crystal	symmetry	system	theory	remark	average nearest-neighbor distance ⟨dNN⟩ [Å]	z_max − z_min of the slab's atomic positions [Å]	shortest interatomic distance [Å]
NiCo₄(110) surface	#87	7.7 Å film	GGA-PBEsol	-	2.360	6.727	2.306
GaAl4P2As3	R3m	(11-20) surface, 5.9 Å film	HSE	-	2.388	4.499	2.316
ScPtGa	Pnma	(010) surface, 6.5 Å film	r²SCAN	-	2.571	4.655	2.502
IrZrBa(100) surface	#129	7.0 Å film	r²SCAN	-	2.884	5.208	2.516
Ga₂Zn₂Au₇(010) surface	#44	18.5 Å film	r²SCAN	-	2.651	17.18	2.605
Rh5InAl4	P4/mmm	(110) surface, 8.4 Å film	r²SCAN	-	2.562	7.021	2.504
NiPd₂(100) surface	#139	4.1 Å film	r²SCAN	-	2.454	2.758	2.224
Al₂VHf₃C₂(112̄0) surface	#156	7.9 Å film	r²SCAN	doubtful	2.256	6.612	1.954
Ga₅VTi₄(110) surface	#123	7.7 Å film	r²SCAN	-	2.712	6.072	2.574
CaFeCoC2	I-4m2	(100) surface, 6.8 Å film	r²SCAN	-	2.015	5.354	1.802
Zn₃Ag₃Mg(0001) surface	#176	9.0 Å film	r²SCAN	-	2.739	7.213	2.715
VBaF₆(112̄0) surface	#148	3.7 Å film	r²SCAN	-	1.949	2.501	1.823